Calculated properties

1. Al8As5Sb3 (R3m): DFT (PBEsol) bulk modulus B 63 GPa
2. GaNaFr2ClF5 (I4mm): r2SCANh calculated band gap 5.7 eV
3. NbYP2 (R-3m): r2SCAN meta-GGA D_calc 5.334 g/cm3, mean NN distance 2.625 Å, lattice parameter a 3.751 Å, lattice constant c 18.69 Å, Nb-site bond length averaged over the 6 nearest neighbours 2.579 Å
4. Mg3Zr2 (R-3m), +3% biaxial strain in the (0001) plane, other dimensions held: EAM (force field) (remark: without LO-TO splitting) highest-frequency Γ mode without LO–TO splitting 243 cm-1
5. AlK3P2 (Ibam): PET-OMAD-S (machine-learned potential) G_VRH 12.43 GPa, Hill Young's modulus EH 31.23 GPa, Voigt-Reuss-Hill Poisson ratio ν_VRH 0.256, polycrystalline longitudinal elastic wave velocity vl 4.338 km/s, transverse sound velocity vt of the polycrystalline aggregate 2.484 km/s, Debye temperature from elastic constants 269.5 K
6. MoRuAg (I4mm): DFT-LDA V/N 15 Å³/atom
7. SnCu (P6/mmm): HSE03 electronic DOS in a window of about ±0.2 eV centered on the Fermi energy 0.351 states/eV per atom
8. Cs3KAu2P2 (Pm): DFT (PBEsol) calculated band gap 0.7 eV